Compound	Symmetry	System	Method	Magnetic moment [μB/atom]
ZrNbVN3	Imm2	-2.4% biaxial strain in the (001) plane	GGA-PBEsol	0.0